Simulation summary

At the r2SCAN meta-GGA level, KFe(CN)2 in #8 shows a formation energy from the elements of -0.01 eV/atom.

According to DFT (PBE), LaIr2BeB in #43 has a formation energy from the elements of -0.70 eV/atom.

At the DFT (PBE) level, BaTaIr5B2 in #139 shows a formation energy from the elements of -0.57 eV/atom.

According to r2SCAN+rVV10, Na2ZrGeSe4 in P2/c has a formation energy from the elements of -1.21 eV/atom.

At the r2SCAN+rVV10 level, BaCuF4 in #36 shows a formation energy from the elements of -3.08 eV/atom.

According to DFT (PBE), LaAu2 in #227 has a formation energy from the elements of -0.56 eV/atom.

At the r2SCAN meta-GGA level, Y3CdN in #221 shows a formation energy from the elements of -1.00 eV/atom.

According to r2SCAN meta-GGA, TaW6Ge in #123 (no spin) has a formation energy from the elements of 0.12 eV/atom.

At the r2SCAN meta-GGA level, Fe3Ti2O8 in C2/m shows a formation energy from the elements of -2.32 eV/atom.

At the r2SCAN meta-GGA level, YPtGe in #189 shows a formation energy from the elements of -1.13 eV/atom.

At the r2SCAN meta-GGA level, CsSr2H5 in I4/mcm shows a formation energy from the elements of -0.51 eV/atom.

At the r2SCAN meta-GGA level, Li3TaO4 in #13 (no spin) shows a formation energy from the elements of -2.71 eV/atom.

At the r2SCAN+U level, CrSi2O6 in #136 shows a formation energy from the elements of -2.63 eV/atom.

At the r2SCAN meta-GGA level, Cu10Te4S13 in Cm shows a formation energy from the elements of -0.20 eV/atom.

At the r2SCAN meta-GGA level, RuBeGe in #62 shows a formation energy from the elements of -0.26 eV/atom.

According to r2SCAN meta-GGA, NaLiSc2O4 in #51 has a formation energy from the elements of -3.13 eV/atom.

According to r2SCANh, Sr2CaTeO6 in #225 has a formation energy from the elements of -2.57 eV/atom.

At the r2SCAN meta-GGA level, Mn4Fe3Rh2 in #164 shows a formation energy from the elements of -0.15 eV/atom.

At the HSEsol level, MgGaAlS4 in #91 shows a formation energy from the elements of -1.20 eV/atom.

At the DFT (PBE) level, K4PbO4 in I-4 (no spin) shows a formation energy from the elements of -1.16 eV/atom.

According to r2SCAN meta-GGA, Zr3O in #182 has a formation energy from the elements of -1.51 eV/atom.

At the r2SCAN meta-GGA level, MgCd3S4 in #31 shows a formation energy from the elements of -1.02 eV/atom.

At the r2SCAN meta-GGA level, Rb2OsNbO6 in #186 shows a formation energy from the elements of -2.03 eV/atom.

At the r2SCAN meta-GGA level, CoPd2Te4 in #12 shows a formation energy from the elements of -0.23 eV/atom.